C8H16O4 (space group No. 79) by hybrid DFT (HSE06) -> calculated VBM–CBM gap 8.10 eV
V3Cr2Fe (space group No. 123) by DFT (r2SCAN) -> calculated VBM–CBM gap 0.00 eV
Ag2MnSbSe4 (space group No. 31) by hybrid DFT (HSE06) -> calculated VBM–CBM gap 0.00 eV
BaAg2F8 (space group No. 97) by DFT (r2SCAN) -> calculated VBM–CBM gap 2.12 eV
AgAuSbTe3 (space group P21/m) by hybrid DFT (HSE06) -> calculated VBM–CBM gap 0.00 eV
CuPd2F11 (space group Ibam) by hybrid DFT (HSE06) -> calculated VBM–CBM gap 0.00 eV
CuVO(SeO3)2 (space group No. 14) by r²SCAN+rVV10 -> calculated VBM–CBM gap 0.48 eV
K3CuTe2 (space group R-3c) by r²SCAN+rVV10 -> calculated VBM–CBM gap 2.33 eV